First-principles data

Crystal & Symmetry & Method & Result \\
\hline
rhombohedral Nd$_2$Ni$_2$S & R-3m & r²SCAN & shear modulus μ 35 GPa; modulus of elasticity 94 GPa \\
cubic CsSiAsTe(100) surface & P-43m & r²SCAN & surface energy γ 0.10 J/m2 \\